DFT results

MACE-MPA-0+D3(BJ) (machine-learned potential) predicts that a neutral Se vacancy (V(Se)) (3-fold site) in a sheet of Al₂Mg₂S₂Se₃ (36-atom supercell, referenced to the pure elements) has an E_form of 3.97 eV. HSE06 predicts that a neutral Co vacancy (V(Co)) in CoRuSr₂O₆ (space group C2/m) (40 atoms per supercell) has a net spin magnetic moment per cell of 21 Bohr magnetons and a largest local magnetic moment (spin contribution) of 3.173 Bohr magnetons. GGA-PBEsol predicts that Ni₂Ca₃Sr₅S₁₂ (space group R32) (remark: doubtful: the gap is so narrow that the bands may be inverted) has an electron effective mass m* of 0.48 m_0. r²SCAN gives the (110) surface of Mg2ScZn (space group P4mm) (17.8 Å film) an electronic density of states near the Fermi level (within about 0.2 eV) of 0.644 states/eV per atom. HSE06 predicts that Ge-site Si (Si(Ge)) in NiSr₂Ge (space group R3m) (1-in-7 replacement) has a substitution energy E_sub of 0.17 eV. BEEF-vdW gives Sr-site La (La(Sr)) (site 2 of 2) in Ti₂ScSr₃O₉ (space group P3̄m1) (1-in-6 replacement) a substitution energy E_sub of -2.95 eV. HSE06 predicts that a (010) slab of PtZr₂Ge (space group P2₁/m) (5.9 Å thick film) has a calculated energy gap of 0.00 eV. HSE06 gives a (010) slab of AlNi₂Pt₃ (space group Cmmm) (17.4 Å thick film) a calculated energy gap of 0.00 eV. GGA-PBEsol predicts that a neutral Pb-on-Sn antisite (Pb(Sn)) (next to 1 Se and 5 Te) in SnPb₂SeTe₂ (space group P1) (24-atom supercell, referenced to the pure elements) has an E_form of -0.15 eV. r²SCAN gives Ag₂Y₈Cd₅Mg (space group I4/mmm) a calculated energy gap of 0.00 eV. r²SCAN predicts that a (100) slab of PdCo₃Fe₄ (space group I4/mmm) (9.6 Å thick film) has a γ_surf of 2.21 J/m2. N12-SX predicts that Mg-site Au (Au(Mg)) (site 2 of 2) in HgMgS₂ (space group Cm) (1-in-8 replacement) has a calculated widest gap in the density of states around EF of 0.893 eV, a calculated E_LUMO − E_HOMO of 0.893 eV, a net spin magnetic moment per cell of 1 Bohr magnetons and a largest local magnetic moment (spin contribution) of 0.318 Bohr magnetons. HSE06 gives a (100) slab of LuB₂C (space group Pbam) (13.3 Å thick film) an electronic density of states near the Fermi level (within about 0.2 eV) of 0.145 states/eV per atom. HSE06 gives TaNb7O12 (space group R3) a density of 6.295 g/cm^3, a mean nearest-neighbour distance of 2.013 Å, a lattice parameter along the a axis of 8.039 Å, a lattice parameter c of 14.47 Å, an average nearest-neighbor distance around Nb (CN = 5) of 2.127 Å and an average nearest-neighbor distance around Ta (CN = 5) of 1.983 Å. PET-OMat-S (machine-learned potential) gives Ag3Cl5 (space group C2/m) (remark: doubtful: it relaxed to a cell whose proportions differ from the given one's by over 8%) a formation energy from the elements of -0.59 eV/atom. GGA-PBEsol gives a (112̄0) slab of Ni₂Co₃Ru₂ (space group R3m) (3.8 Å thick film) an E_vac − EF of 4.51 eV. r²SCAN gives Ta-site Ni (Ni(Ta)) in TaTe₄ (space group C2/c) (1-in-6 replacement) a lattice parameter along the a axis of 9.454 Å, a unit-cell parameter b of 9.385 Å, a lattice parameter c of 6.934 Å, a doped-site bond distance d_avg, averaged over the 8 nearest neighbours of 2.922 Å and a ΔV/V (per-atom volumes) of 1.271 %. GGA-PBEsol predicts that Co-site Ru (Ru(Co)) (site 6 of 8) in CuNi₂Co₄ (space group P3m1) (x_Ru = 12.5%) (remark: doubtful: the k-mesh, or the interpolation on it, may be too coarse) has a net spin magnetic moment per cell of 13.26 Bohr magnetons. MACE-MPA-0 (machine-learned potential) gives In₃ZrHf₂ (space group Cmmm) a lowest q = 0 optical phonon frequency ν_opt (minus sign if imaginary) of 92.74 cm^-1. BLYP gives the (110) surface of K3CrH6 (space group Fm-3m) (8.9 Å film) a largest local magnetic moment (spin contribution) of 2.679 Bohr magnetons. GGA-PBEsol predicts that NbS₂ (space group P4₂/mnm) has a mean atomic volume of 19.8 Å^3/atom. r²SCAN gives a neutral In-on-Ga antisite (In(Ga)) in GaIn₂NaF₆ (space group Fm3̄m) (40 atoms per supercell) a calculated widest gap in the density of states around EF of 3.221 eV and a calculated E_LUMO − E_HOMO of 3.221 eV. HSE06 predicts that Zn₂Be₂MgS₅ (space group R3m) has a mean atomic volume of 18.2 Å^3/atom. HSE06 gives O-site H (H(O)) (4-fold site) in MoSc₂CaO₆ (space group R3) (1-in-24 replacement) (remark: doubtful) a calculated widest gap in the density of states around EF of 1.714 eV.